Simulation summary

With vdW-DF-cx, we obtain for Na₂SO₃ in P3̄, no. 147 a calculated min. direct gap of 5.20 eV.